DFT results

HSE06-D3(BJ)//r2SCAN+rVV10 run on α-cristobalite SiO₂(101) at a hydroxyl coverage of 4.9 nm⁻² (one OH per silanol Si), reaction Si-O-H* + ZrCl4 → Si-O-ZrCl3* + HCl (next cycle's ligand exchange; following O-H* + SiCl4 → O-SiCl3* + HCl and then O-SiCl3* + H2O → O-SiCl2(OH)* + HCl and then O-SiCl2(OH)* + H2O → O-SiCl(OH)2* + HCl and then O-SiCl(OH)2* + H2O → O-Si(OH)3* + HCl; the grafted Si is bonded to one O of the surface), 1.63 nm² surface cell finished: slab ε_LUMO referenced to the vacuum level (after the step, any evolved gas removed) = -2.86 eV